HfZrNb2Si2 [I4mm], (100) surface, 5.7 Å film by rev-vdW-DF2 (remark: doubtful: it includes the strain energy of another functional's geometry) => surface energy γ 2.56 J/m^2
MnHfSb2 [P-3m1], (10-10) surface, 13.7 Å film by HSE12 (remark: doubtful: it includes the strain energy of another functional's geometry) => surface energy γ 0.84 J/m^2
Li2PbO3 [C2/c], (010) surface, 4.6 Å film by MACE-MPA-0 (machine-learned potential) => surface energy γ 1.48 J/m^2
orthorhombic KBa2BiO5 [Immm], (100) facet, 8.6 Å film by r²SCAN => surface energy γ 0.55 J/m^2
orthorhombic InGaAl3P5 [Imm2], (100) facet, 5.9 Å film by r²SCAN => surface energy γ 1.00 J/m^2
monoclinic BaAgI3 [C2/m], (001) facet, 5.1 Å film by r²SCAN => surface energy γ 0.11 J/m^2
NiAgIn2 [Imm2], (100) surface, 8.8 Å film by HSE (remark: doubtful: it includes the strain energy of another functional's geometry) => surface energy γ 0.90 J/m^2
CaPtSi [P21/c], (010) surface, 8.6 Å film by PET-MAD-S 1.6 (machine-learned potential) => surface energy γ 1.08 J/m^2
rhombohedral Ti2InN [R3m], (11-20) facet, 9.1 Å film by r²SCAN+SOC (remark: doubtful: it includes the strain energy of another functional's geometry) => surface energy γ 1.86 J/m^2
tetragonal In2GaAlTe4 [I-42m], (100) facet, 8.3 Å film by r²SCAN => surface energy γ 0.16 J/m^2
Nb6WRh [I4/mmm], (100) surface, 11.4 Å film by HSE (remark: doubtful: it includes the strain energy of another functional's geometry) => surface energy γ 2.64 J/m^2
orthorhombic MoPd2Si3 [Pmc21], (110) facet, 9.6 Å film by PET-OMAD-S (machine-learned potential) => surface energy γ 2.01 J/m^2